Calculated properties

Compound & Symmetry & System & Method & Remark & Result & lab value \\
\hline
NiAs-type PtSn & P63/mmc & Si substituting for Sn, 1 in 24 & PET-OMat-S (machine-learned potential) & - & substitution energy 0.18 eV & - \\
orthorhombic TlIn$_{4}$I$_{5}$ & Immm & (100) facet, 4.8-Å-thick slab & GGA-PBEsol & - & surface energy 0.11 J/m2 & - \\
tetragonal MoCo$_{3}$Al$_{2}$ & P4/mmm & (110) facet, 5.8-Å-thick slab & r²SCAN & doubtful: it includes the strain energy of another functional's geometry & surface energy 2.72 J/m2 & - \\
monoclinic ordered Cd$_{0.4}$Zn$_{0.6}$Te & Cm & H$_{\mathrm{i}}$ (q = 0), 30-atom supercell & r2SCAN+rVV10 & - & calculated widest gap near the Fermi level 0.815 eV; calculated gap between filled and empty levels 0.815 eV & Cd0.4Zn0.6Te (alloy, zincblende, F-43m): optical gap = 1.7 eV (film, direct, thermally evaporated, annealed at 400 C in Ar, UV-VIS-NIR spectroscopy) \\